Computed values

Crystal  Symmetry  Method  Remark  e11 coefficient [C/m2]  e22 coefficient [C/m2]
NdP3O9·3H2O  P-6  DFT (r2SCAN)  signs depend on the cell's orientation  -0.18  0.09